crystal & space group & functional & calculated direct band gap [eV] & D_calc [g/cc] & ΔE vs. competing phases [meV atom⁻¹] \\
\hline
Cs2CuSb & No. 63 & HSEsol & 1.91 & 4.81 & -14 \\